Computed values

| formula | space group | system | functional | remark | result |
|---|---|---|---|---|---|
| BaSrHfZrO6 | P4mm | 1 + 1 superlattice | PBEsol | - | calculated density 6.879 g/cm3; mean nearest-neighbor separation 2.234 angstrom; lattice parameter a 4.146 angstrom; c 8.293 angstrom; average nearest-neighbor distance around Hf (CN = 6) 2.072 angstrom; average nearest-neighbor distance around Zr (CN = 6) 2.074 angstrom |
| SnGeSeTe | Pm | - | rVV10 | - | electron effective mass m* 0.21 m_0 |
| WMoS₂TeSe | P3m1 | superlattice with 1/1 periodicity | PBE+D3(BJ) | doubtful | electron effective mass m* 0.54 m_0 |
| InScGaAlO₆ | R3 | superlattice with 2/2 periodicity | r2SCAN | doubtful: it includes the strain energy of another functional's geometry | formation energy -2.73 eV atom⁻¹ |
| Sc₂GaN₃ | Immm | - | PBE | - | electron effective mass m* 0.39 m_0 |
| TiMoSiGe | P6̄m2 | superlattice with 4/4 periodicity | LDA | doubtful: it includes the strain energy of another functional's geometry | formation energy -0.35 eV atom⁻¹ |
| Cs₂TlInCl₆ | R3m | superlattice with 2/2 periodicity | HSEsol | - | theoretical bandgap 1.09 eV |
| MoWGe₂Si₂ | Cmmm | superlattice with 1/1 periodicity | PET-OMat-S (machine-learned potential) | - | mean atomic volume 14.5 Å^3/atom |
| Cu3Te2 | P4mm | - | r2SCAN | - | near-Fermi-level density of states (DOS, window half-width ≈ 0.4 eV) 0.380 states/eV per atom |
| CdZnSeTe | R3m | - | PBE | - | calculated density 5.384 g/cm3; mean nearest-neighbor separation 2.583 angstrom; lattice parameter a 4.379 angstrom; c 21.41 angstrom; average nearest-neighbor distance around Zn (CN = 4) 2.629 angstrom |
| MoReS2TeSe | Pm | 1 + 1 superlattice | PBE+D3(BJ) | - | formation energy -0.45 eV atom⁻¹ |
| W₂ReMoSe₈ | P6̄m2 | superlattice with 2/2 periodicity | PBE+D3(BJ) | - | theoretical bandgap 0.00 eV |
| Ti₂FeNiSn₂ | P4̄m2 | superlattice with 2/2 periodicity | PBE | - | formation energy -0.32 eV atom⁻¹ |
| NaLiAs2Se4 | Cm | 1 + 1 superlattice | PBEsol | - | theoretical bandgap 0.54 eV |
| Zr₂TaNbC₂N₂ | Pc | superlattice with 2/2 periodicity | PBE | - | near-Fermi-level density of states (DOS, window half-width ≈ 0.4 eV) 0.310 states/eV per atom |
| CsRbCu₂S₄ | C2/m | superlattice with 2/2 periodicity | r2SCAN | - | theoretical bandgap 1.10 eV |
| Li₂Al₃Ag₃ | Pmmm | superlattice with 1/1 periodicity | r2SCAN | - | calculated density 5.544 g/cm3; mean nearest-neighbor separation 2.678 angstrom; lattice parameter a 4.337 angstrom; length of lattice vector b 4.406 angstrom; c 6.558 angstrom; average nearest-neighbor distance around Ag (CN = 12) 2.856 angstrom |
| B₄N₂AsP | R3m | superlattice with 2/2 periodicity | PET-OMat-S (machine-learned potential) | - | mean atomic volume 9.3 Å^3/atom |
| CsSnIBr₂ perovskite | P4/mmm | - | PBEsol | - | mean atomic volume 41.3 Å^3/atom |
| ordered Mg₀.₅Zn₀.₅O | P3m1 | superlattice with 4/4 periodicity | PBE | - | mean atomic volume 12.3 Å^3/atom |
| Sb₂SeTe₂ | - | two-dimensional (2D) nanosheet, bilayer, 180° twist, Te on top of Se | PBE+D3(BJ) | - | binding energy per unit area between the two layers 0.236 J m-2 |
| TaNbS₂F₄ | P4/mmm | superlattice with 2/2 periodicity | PBE | - | near-Fermi-level density of states (DOS, window half-width ≈ 0.4 eV) 0.446 states/eV per atom |
| InSbSe₂Te | - | two-dimensional (2D) nanosheet | PBE+D3(BJ) | doubtful | ionization potential 5.63 eV |
| PbSi₂Ge₃ | Imm2 | - | optB86b-vdW | - | near-Fermi-level density of states (DOS, window half-width ≈ 0.4 eV) 0.095 states/eV per atom |